Calculated properties

CaScCu2Si2 (P-3m1) | HSE | computed band-gap energy: 0.0 eV
Al2 As7 B1 Ga4 (R3m) | r²SCAN0 | computed band-gap energy: 1.5 eV